{"formula": "Sc3WO7 (scandium tungsten oxide)", "sg": "C222_1, no. 20", "case": "(001) surface, 2 O termination above ScW, from the bulk band edges", "xc": "DFT-HSE06", "electron affinity (EA) [eV]": 3.53}